{"compound": "L12 Zn3Ti", "space_group": "Pm-3m", "method": "DFT-PBEsol", "DOS within ~0.2 eV of E_F [states/eV per atom]": 0.769, "average electron speed at the Fermi level [10⁵ m/s]": 3.656}
{"compound": "VTiSi2", "space_group": "Pmmm", "method": "DFT (LDA)", "DOS within ~0.2 eV of E_F [states/eV per atom]": 0.675}
{"compound": "shandite-type Ni3Sn2S2", "space_group": "R-3m", "method": "DFT-PBE", "DOS within ~0.2 eV of E_F [states/eV per atom]": 0.501}
{"compound": "TiCoNi2Al2", "space_group": "P3m1", "system": "+3% biaxial strain in the (0001) plane, other dimensions held", "method": "WC", "DOS within ~0.2 eV of E_F [states/eV per atom]": 0.829, "E_strained − E_unstrained [meV atom⁻¹]": 27.35, "mean biaxial stress (tension positive) [GPa]": 11.59}
{"compound": "NiCoRuSi6", "space_group": "P3m1", "method": "DFT-PBE", "DOS within ~0.2 eV of E_F [states/eV per atom]": 0.359}
{"compound": "Al2Sn", "space_group": "Immm", "system": "under an applied pressure of 4 GPa", "method": "DFT-PBE", "DOS within ~0.2 eV of E_F [states/eV per atom]": 0.431, "average electron speed at the Fermi level [10⁵ m/s]": 14.45}
{"compound": "TaN", "space_group": "P63/mmc", "system": "(0001)-plane biaxial strain: -4.5%, cell clamped out of plane", "method": "AM05", "DOS within ~0.2 eV of E_F [states/eV per atom]": 0.184, "average electron speed at the Fermi level [10⁵ m/s]": 6.091, "E_strained − E_unstrained [meV atom⁻¹]": 127.2, "mean biaxial stress (tension positive) [GPa]": -47.67}
{"compound": "NiAl2", "space_group": "I4/mmm", "system": "-0.5% biaxial strain in the (001) plane", "method": "DFT (r2SCAN)", "DOS within ~0.2 eV of E_F [states/eV per atom]": 0.259, "average electron speed at the Fermi level [10⁵ m/s]": 7.928}
{"compound": "AgPdPtCo", "space_group": "Pmmm", "method": "DFT (r2SCAN)", "DOS within ~0.2 eV of E_F [states/eV per atom]": 0.698, "average electron speed at the Fermi level [10⁵ m/s]": 4.656, "spin polarisation of the electronic states near the Fermi level [%]": -54.60, "maximum local spin moment [μB]": 2.298}
{"compound": "SnCu2Au", "space_group": "P-6m2", "method": "DFT (r2SCAN)", "DOS within ~0.2 eV of E_F [states/eV per atom]": 0.391, "average electron speed at the Fermi level [10⁵ m/s]": 10.20}
{"compound": "Sn4AuIn4Cu", "space_group": "C2", "method": "DFT-PBE", "DOS within ~0.2 eV of E_F [states/eV per atom]": 0.443}
{"compound": "IrZrSr2O6", "space_group": "P4/mmm", "method": "SCAN", "remark": "doubtful", "DOS within ~0.2 eV of E_F [states/eV per atom]": 0.256, "maximum local spin moment [μB]": 0.667}
{"compound": "ZrTaS3Te", "space_group": "P3m1", "system": "under an applied pressure of 0.5 GPa", "method": "PBE+D3(BJ)", "DOS within ~0.2 eV of E_F [states/eV per atom]": 0.526}
{"compound": "Cu2O3", "space_group": "Pn-3m", "method": "r2SCAN+D3(BJ)", "DOS within ~0.2 eV of E_F [states/eV per atom]": 0.836}
{"compound": "In3Cu7", "space_group": "C2", "system": "-2% strain applied along the [010] axis", "method": "PW91", "DOS within ~0.2 eV of E_F [states/eV per atom]": 0.268}
{"compound": "SnCd7", "space_group": "P4/mmm", "system": "+4.5% [001]/[100] shear strain", "method": "LDA (VWN)", "DOS within ~0.2 eV of E_F [states/eV per atom]": 0.370}
{"compound": "NiCo2FeB4", "space_group": "Pm", "system": "under biaxial strain of +1% in the (010) plane", "method": "DFT-PBEsol", "remark": "doubtful", "DOS within ~0.2 eV of E_F [states/eV per atom]": 0.280}
{"compound": "In2NAs", "space_group": "P3m1", "system": "constrained to the In2NP lattice", "method": "DFT-PBEsol", "DOS within ~0.2 eV of E_F [states/eV per atom]": 0.166, "average electron speed at the Fermi level [10⁵ m/s]": 3.988}
{"compound": "WTiO4", "space_group": "Cmmm", "system": "+2.4% shear strain between [100] and [001]", "method": "vdW-DF-C09", "DOS within ~0.2 eV of E_F [states/eV per atom]": 0.587, "E_strained − E_unstrained [meV atom⁻¹]": 2.372, "τ [GPa]": 2.911}
{"compound": "AlPt2Cu", "space_group": "P3m1", "system": "under an applied pressure of 10 GPa", "method": "DFT-PBE", "DOS within ~0.2 eV of E_F [states/eV per atom]": 0.453, "average electron speed at the Fermi level [10⁵ m/s]": 5.749}
{"compound": "GaAlNAs", "space_group": "P3m1", "method": "DFT-PBEsol", "DOS within ~0.2 eV of E_F [states/eV per atom]": 0.103}
{"compound": "HgAc4MgGe2", "space_group": "R-3m", "method": "DFT-PBEsol", "DOS within ~0.2 eV of E_F [states/eV per atom]": 0.966}
{"compound": "CoNiAl2", "space_group": "P4/mmm", "system": "+4.5% shear strain between [100] and [001]", "method": "DFT-PBEsol", "DOS within ~0.2 eV of E_F [states/eV per atom]": 0.534, "average electron speed at the Fermi level [10⁵ m/s]": 4.202, "spin polarisation of the electronic states near the Fermi level [%]": 13.97, "maximum local spin moment [μB]": 0.464}
{"compound": "NbFeSr2O6", "space_group": "P4/mmm", "system": "constrained to the Sr2AlNbO6 lattice", "method": "DFT (LDA)", "DOS within ~0.2 eV of E_F [states/eV per atom]": 0.293, "spin polarisation of the electronic states near the Fermi level [%]": -44.34, "maximum local spin moment [μB]": 2.557}